HSE06 ΔSCF on r²SCAN geometries predicts that a pair made of O-site F and a Si vacancy in α-quartz SiO2 (charge -3, atom: Si with 1 F at 1.58 Å and 3 O at 1.61 to 1.63 Å, 1.6 Å from the defect) (remark: such values missed their lab check; an unsure alignment; the frozen core may make Si's shifts 10 to 20% too large) has a binding-energy shift of the Si 2p photoemission peak from its position in the defect-free material of -1.39 eV.
rev-vdW-DF2 gives the reaction Al(N(CH3)2)I* → AlI* + N(CH3)2* on Al-terminated θ-CuAl2(001) (remark: this method puts whole depositions too far uphill) a reaction energy relative to isolated adsorbed species, without coadsorbate interactions of 0.59 eV.